{"compound": "vacancy-compensated Yb-doped Pca2₁ ZrO2, Yb on 6.25% of cation sites and vacancies on 1.56% of O sites", "system": "stress-free, one quasi-random Zr30Yb2O63 cell, lowest unconstrained path found for polarization reversal in 32 formula units", "method": "HSE06 on r2SCAN+rVV10 geometries", "remark": "4f levels left out", "theoretical band gap (at the transition state) [eV]": 5.30}
{"compound": "an antiparallel bilayer of PtS2 in AbC AcB stacking", "system": "under a vertical pressure of 8 GPa, sites lettered from the bottom, anions in capitals", "method": "r2SCAN+rVV10", "remark": "not checked against measurements", "theoretical band gap [eV]": 1.02}